First-principles data

Task: estimate the DFT (PBEsol) result for tetragonal intermetallic TiTaWRu [P4mm, No. 99].
Answer: θ$_{D}$^el 358.3 K

Task: estimate the BEEF-vdW result for monoclinic intermetallic Sr$_{2}$MgAlIn$_{2}$ [Cm, No. 8] (remark: doubtful: it includes the strain energy of another functional's geometry).
Answer: alloy formation enthalpy from the Cm parent compounds Sr$_{2}$MgIn$_{3}$ and Sr$_{2}$MgAl$_{3}$ 0.408 meV atom⁻¹

Q: What does PET-OMAD-S (machine-learned potential) give for orthorhombic GaInPSb [P222$_{1}$, No. 17]?
A: The volume is 26.8 Å3/atom.

Task: estimate the r2SCAN+rVV10+SOC result for monoclinic ZnLiNaGeSe$_{4}$ [Pc, No. 7].
Answer: volume 25.1 Å3/atom

Task: estimate the DFT (PBEsol) result for LaAgOSe [P4/nmm] (-1% uniaxial strain along [001]).
Answer: E$_{strained}$ − E$_{unstrained}$ 0.355 meV atom⁻¹ and uniaxial tensile stress (negative in compression) -0.588 GPa

Q: What does HSE06 hybrid DFT give for W2V2CN3 [Pm] (on the lattice of Nb2V2CN3)?
A: The theoretical VBM–CBM gap is 0.00 eV.

Q: What does HSE06 hybrid DFT give for zinc-blende BeS [F-43m]?
A: The theoretical VBM–CBM gap is 4.10 eV.
Experimentally, it has a band gap of 5.5 eV.

Task: estimate the r2SCAN meta-GGA result for cubic chromium germanide Cr$_{3}$Ge [Pm$\bar{3}$n, No. 223] ((111) in-plane biaxial strain of -3%).
Answer: lowest zone-center optical phonon frequency (negative if imaginary) 168.8 cm-1

Q: What does DFT (PBEsol) give for orthorhombic Hf$_{3}$BN$_{2}$ [Immm, No. 71] ((001) in-plane biaxial strain of -1.5%) (remark: without LO-TO splitting)?
A: The ω$_{max}$(Γ) is 694 cm-1.

Q: What does r2SCAN meta-GGA give for orthorhombic potassium platinum sulfide K$_{2}$PtS$_{2}$ [Cmc2$_{1}$, No. 36] (under 1 GPa pressure)?
A: The maximum distance from K to its first-shell neighbors is 4.156 Å and the volume strain ε$_{V}$ is -2.509 %.

Task: estimate the DFT (PBEsol) result for hexagonal InTi$_{4}$SiC$_{2}$ [P$\bar{6}$m2, No. 187] (remark: without LO-TO splitting).
Answer: ω$_{max}$(Γ) 648 cm-1

Q: What does optB88-vdW give for orthorhombic Li$_{5}$NaH$_{4}$At$_{2}$ [C222, No. 21]?
A: The formation energy from the elements is -0.66 eV per atom.

Q: What does r2SCAN meta-GGA give for cubic Au$_{3}$SbSe$_{4}$ [P$\bar{4}$3m, No. 215]?
A: The density ρ is 9.068 g/cm^3, the average nearest-neighbor distance is 2.703 Å, the a-axis length is 5.732 Å and the ⟨d$_{NN}$⟩ (Sb site, 4-fold coordination) is 2.866 Å.

Q: What does TPSSh give for trigonal Ga$_{2}$BP$_{3}$ [P3m1, No. 156] ((0001) in-plane biaxial strain of -0.75%)?
A: The theoretical minimum direct energy gap is 1.675 eV.

Q: What does HSE06 hybrid DFT give for trigonal copper zinc antimonide Cu$_{3}$Zn$_{2}$Sb [P$\bar{3}$m1, No. 164]?
A: The formation energy from the elements is 0.04 eV per atom.

Q: What does DFT (PBEsol) give for InAl4P2As3 [R3m]?
A: The hole effective mass (harmonic mean over directions) is 0.256 m_0, the polycrystalline shear modulus in the Voigt-Reuss-Hill approximation is 38.42 GPa, the Young's modulus (Voigt–Reuss–Hill average) is 98.16 GPa, the elastic constant C$_{11}$ is 131.7 GPa and the elastic constant C$_{12}$ is 47.45 GPa.

Q: What does AK13 give for KInSi2O6 [C2/c]?
A: The electron effective mass is 0.60 m_0.

Task: estimate the vdW-DF result for trigonal Hf$_{2}$CN$_{4}$ [P$\bar{3}$m1, No. 164].
Answer: hole effective mass (harmonic mean over directions) 1.326 m_0

Q: What does DFT-LDA give for cubic indium nickel bismuth antimonide In$_{4}$Ni$_{4}$BiSb$_{3}$ [P$\bar{4}$3m, No. 215] (remark: doubtful: it includes the strain energy of another functional's geometry)?
A: The formation energy from the elements is -0.15 eV per atom.

Q: What does HSE12 give for trigonal selenium [P3$_{1}$21, No. 152] (under 2 GPa pressure)?
A: The theoretical VBM–CBM gap is 1.47 eV.
Experimentally, Se (P3121) at ambient pressure has a band gap of 1.85 eV (300 K).

Task: estimate the HSE06 hybrid DFT result for cubic intermetallic Mn$_{3}$Ga [Fm$\bar{3}$m, No. 225] (remark: not the ground state).
Answer: volume 16.5 Å3/atom

Q: What does DFT (PBEsol) give for Nb6ReAl [Pm-3]?
A: The compression modulus is 202 GPa.

Q: What does HSE06+D3(BJ) give for orthorhombic AgHS [Aem2, No. 39] (remark: doubtful: it relaxed to a cell whose proportions differ from the given one's by over 8%)?
A: The theoretical VBM–CBM gap is 2.86 eV.

Q: What does DFT (PBEsol) give for trigonal francium gold sulfide FrAu$_{3}$S$_{2}$ [P$\bar{3}$m1, No. 164]?
A: The elastic constant C$_{13}$ is 8.76 GPa, the elastic constant C$_{33}$ is 9.95 GPa, the elastic constant C$_{44}$ is 7.68 GPa, the Voigt-Reuss-Hill Poisson ratio ν$_{VRH}$ is 0.300, the longitudinal acoustic velocity (polycrystalline average) is 1.484 km s⁻¹ and the transverse elastic wave velocity in the polycrystal is 0.793 km s⁻¹.

Q: What does DFT-LDA give for rhombohedral indium aluminum antimonide InAlSb$_{2}$ [R3m, No. 160]?
A: The volume is 31.0 Å3/atom.

Q: What does DFT (PBEsol) give for rhombohedral Zn$_{4}$SSe$_{2}$Te [R3m, No. 160]?
A: The formation energy from the elements is -0.60 eV per atom.

Task: estimate the HSE06 hybrid DFT result for rhombohedral cadmium mercury telluride Cd$_{3}$HgTe$_{4}$ [R3m, No. 160] (under 2 GPa pressure).
Answer: lowest zone-center optical phonon frequency (negative if imaginary) 20.12 cm-1

Q: What does DFT (PBEsol) give for trigonal tin cadmium zinc telluride SnCd$_{2}$Zn$_{3}$Te$_{6}$ [P3m1, No. 156]?
A: The formation energy from the elements is -0.29 eV per atom.

Q: What does r2SCAN+D3(BJ)+SOC give for orthorhombic intermetallic Ta$_{5}$Nb$_{3}$Pt$_{2}$ [Amm2, No. 38]?
A: The formation energy from the elements is -0.24 eV per atom.

Q: What does DFT (PBEsol) give for orthorhombic intermetallic Sm$_{2}$ZnAl [Cmmm, No. 65]?
A: The density of electronic states g(E) within roughly 0.4 eV on either side of the Fermi level is 3.735 states/eV per atom, the spin polarisation near the Fermi level is 83.15 % and the maximum local spin moment is 5.644 Bohr magnetons.

Q: What does PET-OMat-S (machine-learned potential) give for tetragonal copper silver silicide Cu$_{5}$AgSi [P4/mmm, No. 123]?
A: The elastic constant C$_{44}$ is 40.47 GPa, the Voigt-Reuss-Hill Poisson ratio ν$_{VRH}$ is 0.402, the longitudinal acoustic velocity (polycrystalline average) is 4.458 km s⁻¹, the transverse elastic wave velocity in the polycrystal is 1.802 km s⁻¹ and the θ$_{D}$^el is 254.2 K.

Task: estimate the PET-OMAD-S+D3(BJ) (machine-learned potential) result for InGa4PAs4 [R3m].
Answer: polycrystalline shear modulus in the Voigt-Reuss-Hill approximation 34.06 GPa, Young's modulus (Voigt–Reuss–Hill average) 87.64 GPa, elastic constant C$_{11}$ 119.7 GPa, elastic constant C$_{12}$ 45.56 GPa, elastic constant C$_{13}$ 37.52 GPa and elastic constant C$_{33}$ 135.6 GPa